Compound & Case & Method & Remark & Result \\
\hline
Cu(P(CH3)3)(acac) adsorbed on Al/Cu-terminated θ-CuAl2(101) & acac: acetylacetonate & rev-vdW-DF2 & some starts fell apart, so it may be short-lived & zero-point energy change on adsorption (ΔZPE) 0 eV; adsorbate net charge from Bader charge analysis -0.89 e; adsorption-induced work function change at a coverage of one adsorbate per 1.88 nm² -1.21 eV; highest harmonic vibrational frequency of the adsorbate 3110 1/cm \\
AlH2(EtCp) adsorbed on Al-terminated Ni2Al3(10-11) & - & rev-vdW-DF2 & an adsorbate's ring lies on the surface, and has nearly left its metal & zero-point energy change on adsorption (ΔZPE) -0.03 eV; adsorbate net charge from Bader charge analysis -2.94 e; adsorption-induced work function change at a coverage of one adsorbate per 1.21 nm² 0.07 eV; highest harmonic vibrational frequency of the adsorbate 3001 1/cm \\
Ir(EtCp)(cod) adsorbed on Ir(100) & cod: 1,5-cyclooctadiene & rev-vdW-DF2 & - & zero-point energy change on adsorption (ΔZPE) -0.07 eV; adsorbate net charge from Bader charge analysis 0.23 e; adsorption-induced work function change at a coverage of one adsorbate per 1.86 nm² -1.59 eV; highest harmonic vibrational frequency of the adsorbate 3099 1/cm \\
HCN adsorbed on Al-terminated D023-ZrAl3(110) & - & rev-vdW-DF2 & - & zero-point energy change on adsorption (ΔZPE) 0.04 eV; adsorbate net charge from Bader charge analysis -2.43 e; adsorption-induced work function change at a coverage of one adsorbate per 1.47 nm² 0.04 eV; highest harmonic vibrational frequency of the adsorbate 2818 1/cm \\
CH3N(CH3)CH2CHCH2 surface species on NiSi(010) with Ni and Si in the outermost layer (axis lengths b < a < c) & - & rev-vdW-DF2 & - & zero-point energy change on adsorption (ΔZPE) 0.08 eV; adsorbate net charge from Bader charge analysis -1.26 e; adsorption-induced work function change at a coverage of one adsorbate per 1.16 nm² -1.28 eV; highest harmonic vibrational frequency of the adsorbate 3038 1/cm \\
Ru(chd)(CO)3 adsorbed on Ru/Si-terminated CsCl-type RuSi(110) & chd: 1,3-cyclohexadiene & rev-vdW-DF2 & - & zero-point energy change on adsorption (ΔZPE) 0.01 eV; adsorbate net charge from Bader charge analysis -0.35 e; adsorption-induced work function change at a coverage of one adsorbate per 1.7 nm² -0.47 eV \\
HCN/NiAl(100) (Al-terminated) & - & rev-vdW-DF2 & - & zero-point energy change on adsorption (ΔZPE) 0.06 eV; adsorbate net charge from Bader charge analysis -2.64 e; adsorption-induced work function change at a coverage of one adsorbate per 1.0 nm² 0.05 eV; highest harmonic vibrational frequency of the adsorbate 2963 1/cm \\
cyclo-CH2CH2CH2CHCH adsorbed on Rh(100) & - & rev-vdW-DF2 & - & zero-point energy change on adsorption (ΔZPE) -0.06 eV; adsorbate net charge from Bader charge analysis -0.15 e; adsorption-induced work function change at a coverage of one adsorbate per 1.16 nm² -0.70 eV; highest harmonic vibrational frequency of the adsorbate 3003 1/cm \\
Hdmap adsorbed on Al/Cu-terminated η2-CuAl(001) (axes b < c < a) & Hdmap: 1-dimethylamino-2-propanol & rev-vdW-DF2 & - & zero-point energy change on adsorption (ΔZPE) 0.04 eV; adsorbate net charge from Bader charge analysis -0.27 e; adsorption-induced work function change at a coverage of one adsorbate per 1.23 nm² -1.32 eV; highest harmonic vibrational frequency of the adsorbate 3047 1/cm \\
SiH2Br2 adsorbed on Sc/Si-terminated ScSi(010) (axes c < a < b) & - & rev-vdW-DF2 & an adsorbate has partly split; some starts fell apart, so it may be short-lived & zero-point energy change on adsorption (ΔZPE) -0.05 eV; adsorbate net charge from Bader charge analysis -1.50 e; adsorption-induced work function change at a coverage of one adsorbate per 1.16 nm² 0.97 eV; highest harmonic vibrational frequency of the adsorbate 2050 1/cm \\
cyclic fragment cyclo[CH(SiI3)CHCHCHCH] adsorbed at the Mo/Si-terminated (110) facet of tetragonal MoSi2 & - & rev-vdW-DF2 & some starts fell apart, so it may be short-lived & zero-point energy change on adsorption (ΔZPE) 0 eV; adsorbate net charge from Bader charge analysis -0.58 e; adsorption-induced work function change at a coverage of one adsorbate per 1.25 nm² 0.02 eV; highest harmonic vibrational frequency of the adsorbate 3143 1/cm \\
adsorbed H2O on Si/Ti-terminated Ti5Si3(0001) & - & rev-vdW-DF2 & the program warned about an electronic state & zero-point energy change on adsorption (ΔZPE) 0.08 eV; adsorbate net charge from Bader charge analysis 0.00 e; adsorption-induced work function change at a coverage of one adsorbate per 1.44 nm² -0.42 eV; highest harmonic vibrational frequency of the adsorbate 3665 1/cm \\
cyclo[CH(SiCl3)CHCHCHCH]* on Si/Ti-terminated C54-type TiSi2 (131) (cell axes a < b < c) & - & rev-vdW-DF2 & some starts fell apart, so it may be short-lived & zero-point energy change on adsorption (ΔZPE) -0.02 eV; adsorbate net charge from Bader charge analysis -0.98 e; adsorption-induced work function change at a coverage of one adsorbate per 1.11 nm² -0.21 eV; highest harmonic vibrational frequency of the adsorbate 3138 1/cm \\